Calculations on ZnMnN2 (P1) with r2SCAN meta-GGA yield an E_f of -0.22 eV/atom.

With r2SCAN+rVV10, we obtain for LiAlHO (P2/m, #10) an E_f of -1.50 eV/atom.

With r2SCAN+rVV10, we obtain for Si2Sb2Te (P3m1, #156) an E_f of 0.04 eV/atom.

With r2SCAN meta-GGA, we obtain for Zr6Si (Pbcm, #57) an E_f of -0.22 eV/atom.